Calculated properties

Q: What does r²SCAN with HSE06 band edges give for Pt on Sr's site in Aurivillius-phase SrBi2Ta2O9 (Cmc21) (remark: spin-orbit coupling matters here, and is left out; less sure for a partly filled d or f shell; the host's gap is unsure)?
A: The charge-state transition level (+2/+4) referenced to the VBM is 0.83 eV, the charge-state transition level (+2/+4) under the CBM is 2.94 eV, the charge-state transition level (0/+2) referenced to the VBM is 1.60 eV, the charge-state transition level (0/+2) under the CBM is 2.17 eV, the charge-state transition level (-2/0) referenced to the VBM is 2.84 eV and the charge-state transition level (-2/0) under the CBM is 0.93 eV.

Task: estimate the hybrid DFT (HSE06) result for the Cᵢ-Mg_Si complex in 4H-SiC (Si(k) site, total magnetization 1 μ_B (q = -1) and 0 μ_B (q = -2)).
Answer: charge-state transition level (-2/-1) referenced to the VBM 2.51 eV and charge-state transition level (-2/-1) under the CBM 0.63 eV

Task: estimate the r²SCAN with HSE06 band edges result for Cu on Ta's site in ferroelectric LiTaO3 (R3c) (remark: less sure for a partly filled d or f shell; the carriers may be the host's own; a charge may not be stable; the host's gap is unsure; this method missed its lab check).
Answer: charge-state transition level (+3/+4) referenced to the VBM 0.60 eV and charge-state transition level (+3/+4) under the CBM 4.84 eV

Task: estimate the G₀W₀@r²SCAN + r²SCAN relaxation energies result for interstitial Ag in cubic Sc2O3 (Ia-3) (remark: a lower state may be missing; the guest may have taken a host atom's site; less sure for a partly filled d or f shell; the host's gap may be too narrow; not converged with the cell's size; not checked against measurements).
Answer: charge-state transition level (-1/+1) referenced to the VBM 5.06 eV